ThOI$_{2}$ (space group R3m), free-standing 2D crystal, 1L nanosheet / r²SCAN+D3(BJ)-ATM / formation energy: -2.64 eV per atom